First-principles data

compound; space group; system; theory; remark; result
pristine Ti(0001); -; "C atom (in C5HF4O2; bonded to 2 C and O, and to Ti of the surface) of reacted hexafluoroacetylacetone (enol) (split into C5HF4O2 (on Ti), 2 × F (on Ti) and H (on Ti)), 0.84 nm⁻² coverage"; RPBE ΔSCF on r²SCAN+rVV10 geometries; "not checked against measurements; other products may be lower"; core-level C 1s binding-energy shift (relative to C bonded to O and 2 C in gaseous Hhfac, 1.23, 1.43 and 1.54 Å from its heavy neighbours, after adding the adsorbate-free surface's work function) -3.47 eV
ZrB₂; P6/mmm, #191; interstitial Sn (Snᵢ) diffusion; PBEsol on r²SCAN geometries; "not checked against measurements; may not be converged with the cell's size; a lower path may be missing"; formation energy of the highest transition state for Sn migration, referenced to bulk Sn 15.69 eV